a Σ9(114) grain boundary in Ir with its roomy atom taken out and its tight atom taken out, in a 2-fold cell | PET-MAD (a learned potential) | GB segregation energy E_seg per defect: -0.342 eV | GB energy: 2.14 J/m² | excess volume: 0.561 Å
(20-23) GB in Ru interstitially doped with O at positions 1 and 3 | DFT (r2SCAN) | GB segregation energy E_seg per defect: -1.66 eV | excess volume: 0.844 Å
oxygen on a monolayer of Mo on Re(0001) | RPA (VASP) | energy of adsorption of oxygen at 1/4 ML surface coverage: -3.94 eV
substitutional C on Si site 11 (7 Ti and 2 Si neighbors) in the film of the amorphous Ti0.50Si0.50/Si contact (sample 7) | r2SCAN (VASP, relaxed) | dopant segregation energy referenced to the bulk: -0.526 eV | change in electron barrier height (ΔΦB,n): 0.0475 eV | added volume ΔV from the dopant: -1.06 Å3